DFT results

HSE06 predicts that the Si–vacancy complex (Si_{As}–V_{Ga}) in zinc-blende gallium(III) arsenide (lowest formation energy configuration for each q) has a ΔEf (q = -2, EF = E_VBM) at a hydrostatic volume change ΔV/V0 = -1.5% of -105 meV, a ΔEf (q = -2, EF = E_VBM) at a hydrostatic volume change ΔV/V0 = +1.5% of 79 meV, a change in defect formation energy at +2% biaxial strain in the (001) plane, most favorable orientation, charge state -2, Fermi level at the VBM of -202 meV, a change in defect formation energy at -1% strain under uniaxial stress along [110] for charge state -2, most favorable orientation, Fermi level at the VBM of -206 meV and a change in defect formation energy at +1% strain under uniaxial stress along [110] for charge state -2, most favorable orientation, Fermi level at the VBM of -72 meV. HSE06 predicts that Al on Si's site next to S on Si's site in diamond cubic Si in Fd-3m (in its lowest form at each charge) has a formation energy change ΔE_form of the defect in charge state 0 for a -1.5% hydrostatic change in cell volume of 30 meV, a formation energy change ΔE_form of the defect in charge state 0 for a +1.5% hydrostatic change in cell volume of -48 meV, a formation energy shift for q = 0 under -2% in-plane biaxial strain on (001), energetically preferred orientation of -11 meV, a formation energy shift for q = 0 under +2% in-plane biaxial strain on (001), energetically preferred orientation of -138 meV, an E_form(ε = -1%) − E_form(ε = 0), uniaxial σ ∥ [110], q = 0, lowest-energy orientation of -15 meV and an E_form(ε = +1%) − E_form(ε = 0), uniaxial σ ∥ [110], q = 0, lowest-energy orientation of -67 meV. HSE06 gives the Ge–Mg complex (Ge_{Si}–Mg_{Si}) in alpha-quartz silicon dioxide in P3221 (lowest formation energy configuration for each q) (remark: the supercell may bias an open shell's anisotropy; not checked against measurements) a ΔEf (q = -1, EF = E_VBM) at a hydrostatic volume change ΔV/V0 = -1.5% of 48 meV, a ΔEf (q = -1, EF = E_VBM) at a hydrostatic volume change ΔV/V0 = +1.5% of -49 meV, a formation enthalpy change of the defect in charge state -1 with -2% equibiaxial strain in the (001) plane, Fermi energy at the valence-band edge of 164 meV, a formation enthalpy change of the defect in charge state -1 with +2% equibiaxial strain in the (001) plane, Fermi energy at the valence-band edge of -174 meV, a change in defect formation energy at -1% strain under uniaxial stress along [100] for charge state -1, most favorable orientation, Fermi level at the VBM of 2 meV and a change in defect formation energy at +1% strain under uniaxial stress along [100] for charge state -1, most favorable orientation, Fermi level at the VBM of -72 meV. HSE06 predicts that the Sn–N complex (Sn_{Hf}–N_{i}) in baddeleyite-type hafnia (lowest formation energy configuration for each q) (remark: not checked against measurements) has a ΔEf (q = -1, EF = E_VBM) at a hydrostatic volume change ΔV/V0 = -1.5% of 73 meV, a ΔEf (q = -1, EF = E_VBM) at a hydrostatic volume change ΔV/V0 = +1.5% of -61 meV, a formation enthalpy change of the defect in charge state -1 with -2% equibiaxial strain in the (001) plane, Fermi energy at the valence-band edge of 342 meV, a formation enthalpy change of the defect in charge state -1 with +2% equibiaxial strain in the (001) plane, Fermi energy at the valence-band edge of -280 meV, a ΔEf (q = -1, EF = E_VBM) at -1% strain under uniaxial stress along [100] of 38 meV and a ΔEf (q = -1, EF = E_VBM) at +1% strain under uniaxial stress along [100] of -36 meV. HSE06 gives the Ga–N complex (Ga_{Al}–N_{O}) in α-aluminum oxide (lowest formation energy configuration for each q) (remark: the supercell may bias an open shell's anisotropy; not checked against measurements) a formation energy change ΔE_form of the defect in charge state 0 for a -1.5% hydrostatic change in cell volume of 127 meV, a formation energy change ΔE_form of the defect in charge state 0 for a +1.5% hydrostatic change in cell volume of -124 meV, a ΔE_form (-2% biaxial strain, (001) plane, q = 0) of 283 meV, a ΔE_form (+2% biaxial strain, (001) plane, q = 0) of -287 meV, an E_form(ε = -1%) − E_form(ε = 0), uniaxial σ ∥ [100], q = 0, lowest-energy orientation of 32 meV and an E_form(ε = +1%) − E_form(ε = 0), uniaxial σ ∥ [100], q = 0, lowest-energy orientation of -74 meV. HSE06 predicts that the vacancy–H complex (V_{Si}–H_{i}) in 4H-silicon carbide (lowest formation energy configuration for each q) (remark: not checked against measurements) has a formation energy change ΔE_form of the defect in charge state 0 for a -1.5% hydrostatic change in cell volume of 82 meV, a formation energy change ΔE_form of the defect in charge state 0 for a +1.5% hydrostatic change in cell volume of -92 meV, a ΔE_form (-2% biaxial strain, (001) plane, q = 0) of 85 meV, a ΔE_form (+2% biaxial strain, (001) plane, q = 0) of -249 meV, an E_form(ε = -1%) − E_form(ε = 0), uniaxial σ ∥ [100], q = 0, lowest-energy orientation of 16 meV and an E_form(ε = +1%) − E_form(ε = 0), uniaxial σ ∥ [100], q = 0, lowest-energy orientation of -57 meV. HSE06 gives the Mg–Si complex (Mg_{C}–Si_{C}) in cubic diamond (carbon) (lowest formation energy configuration for each q) a ΔEf (q = -1, EF = E_VBM) at a hydrostatic volume change ΔV/V0 = -1.5% of 736 meV, a ΔEf (q = -1, EF = E_VBM) at a hydrostatic volume change ΔV/V0 = +1.5% of -724 meV, a change in defect formation energy at -2% biaxial strain in the (001) plane, most favorable orientation, charge state -1, Fermi level at the VBM of 1467 meV, a change in defect formation energy at +2% biaxial strain in the (001) plane, most favorable orientation, charge state -1, Fermi level at the VBM of -2021 meV, a change in defect formation energy at -1% strain under uniaxial stress along [110] for charge state -1, most favorable orientation, Fermi level at the VBM of 229 meV and a change in defect formation energy at +1% strain under uniaxial stress along [110] for charge state -1, most favorable orientation, Fermi level at the VBM of -569 meV. HSE06 predicts that the N–Si complex (N_{Ge}–Si_{Ge}) in diamond-cubic germanium (lowest formation energy configuration for each q) has a ΔEf (q = -1, EF = E_VBM) at a hydrostatic volume change ΔV/V0 = -1.5% of -175 meV, a ΔEf (q = -1, EF = E_VBM) at a hydrostatic volume change ΔV/V0 = +1.5% of 162 meV, a change in defect formation energy at -2% biaxial strain in the (001) plane, most favorable orientation, charge state -1, Fermi level at the VBM of -476 meV, a change in defect formation energy at +2% biaxial strain in the (001) plane, most favorable orientation, charge state -1, Fermi level at the VBM of 32 meV, a change in defect formation energy at -1% strain under uniaxial stress along [110] for charge state -1, most favorable orientation, Fermi level at the VBM of -215 meV and a change in defect formation energy at +1% strain under uniaxial stress along [110] for charge state -1, most favorable orientation, Fermi level at the VBM of -59 meV. HSE06 gives Co on Al's site in rhombohedral LaAlO3 in R-3c (in its lowest form at each charge) (remark: rough, as the host's stress is far from linear; the supercell may bias an open shell's anisotropy; a doubtful electronic state; not checked against measurements) a ΔEf (q = +1, EF = E_VBM) at a hydrostatic volume change ΔV/V0 = -1.5% of -20 meV, a ΔEf (q = +1, EF = E_VBM) at a hydrostatic volume change ΔV/V0 = +1.5% of 1 meV, a formation enthalpy change of the defect in charge state +1 with +2% equibiaxial strain in the (001) plane, Fermi energy at the valence-band edge of 68 meV, a ΔEf (q = +1, EF = E_VBM) at -1% strain under uniaxial stress along [100] of 67 meV and a ΔEf (q = +1, EF = E_VBM) at +1% strain under uniaxial stress along [100] of 24 meV. HSE06 gives Ca on Y's site next to interstitial H in cubic Y2O3 in Ia-3 (in its lowest form at each charge) (remark: the supercell may bias an open shell's anisotropy; not checked against measurements) a ΔEf (q = +1, EF = E_VBM) at a hydrostatic volume change ΔV/V0 = -1.5% of 84 meV, a ΔEf (q = +1, EF = E_VBM) at a hydrostatic volume change ΔV/V0 = +1.5% of -88 meV, a change in defect formation energy at -2% biaxial strain in the (001) plane, most favorable orientation, charge state +1, Fermi level at the VBM of -57 meV, a change in defect formation energy at +2% biaxial strain in the (001) plane, most favorable orientation, charge state +1, Fermi level at the VBM of -156 meV, a change in defect formation energy at -1% strain under uniaxial stress along [110] for charge state +1, most favorable orientation, Fermi level at the VBM of -8 meV and a change in defect formation energy at +1% strain under uniaxial stress along [110] for charge state +1, most favorable orientation, Fermi level at the VBM of -45 meV. HSE06 gives the Ca–N complex (Ca_{Zr}–N_{O}) in m-zirconium dioxide (lowest formation energy configuration for each q) (remark: the supercell may bias an open shell's anisotropy; not checked against measurements) a ΔEf (q = +1, EF = E_VBM) at a hydrostatic volume change ΔV/V0 = -1.5% of 194 meV, a ΔEf (q = +1, EF = E_VBM) at a hydrostatic volume change ΔV/V0 = +1.5% of -194 meV, a formation enthalpy change of the defect in charge state +1 with -2% equibiaxial strain in the (001) plane, Fermi energy at the valence-band edge of 218 meV, a formation enthalpy change of the defect in charge state +1 with +2% equibiaxial strain in the (001) plane, Fermi energy at the valence-band edge of -354 meV, a ΔEf (q = +1, EF = E_VBM) at -1% strain under uniaxial stress along [100] of 72 meV and a ΔEf (q = +1, EF = E_VBM) at +1% strain under uniaxial stress along [100] of -74 meV. HSE06 predicts that Sc on Al's site next to Y on Al's site in wurtzite AlN in P63mc (in its lowest form at each charge) (remark: not checked against measurements) has a ΔEf (q = -1, EF = E_VBM) at a hydrostatic volume change ΔV/V0 = -1.5% of 442 meV, a ΔEf (q = -1, EF = E_VBM) at a hydrostatic volume change ΔV/V0 = +1.5% of -433 meV, a formation enthalpy change of the defect in charge state -1 with -2% equibiaxial strain in the (001) plane, Fermi energy at the valence-band edge of 1078 meV, a formation enthalpy change of the defect in charge state -1 with +2% equibiaxial strain in the (001) plane, Fermi energy at the valence-band edge of -1162 meV, a change in defect formation energy at -1% strain under uniaxial stress along [100] for charge state -1, most favorable orientation, Fermi level at the VBM of 185 meV and a change in defect formation energy at +1% strain under uniaxial stress along [100] for charge state -1, most favorable orientation, Fermi level at the VBM of -225 meV.